Computed values

bare NiSi(010), in the setting Pnma, whose b is the shortest axis, Cl atom (in Cl4W; bonded to W, and to Ni of the surface; Cl-W 2.31 Å, Cl-surface Ni 2.29 Å) of reacted WCl5 (split into Cl4W (on Ni and Si) and Cl (on Si)), coverage 0.89 per nm²
functional: r²SCAN+rVV10
remark: the thin slab distorts; the surface is metastable, as it has a lower form; other products may be lower
height h above the top non-H atom of the adsorbate-free slab: 2.5 Å

bare alpha-Al2O3 (0001), Cl atom (in Cl5W; bonded to W, and to Al of the surface; Cl-W 2.53 Å, Cl-surface Al 2.29 Å) of reacted WCl6 (split into Cl5OW (with O from the slab, on Al) and Cl (on Al)), 0.73 nm⁻² coverage
functional: r²SCAN+rVV10
remark: other products may be lower
height h above the top non-H atom of the adsorbate-free slab: 2.6 Å